Computed values

At the RPBE level, equiatomic iron-cobalt (#221) (tensile axis ∥ [100], all other σij = 0) (remark: not checked against measurements; the functionals may not fail in the same way) shows an engineering strain corresponding to the ideal tensile strength of 13.2 %.